| Formula | Space group | System | Method | DOS within ~0.4 eV of EF [states/eV per atom] |
|---|---|---|---|---|
| Zr2TiGe2 | P4/mbm | neutral zirconium vacancy (V_Zr), 30-atom cell | r²SCAN | 0.797 |